First-principles data

[GGA-PBE] Cd3HgPd3Sn (Pm), +2% biaxial strain in the (100) plane, other dimensions held: computed E_gap = 0.00 eV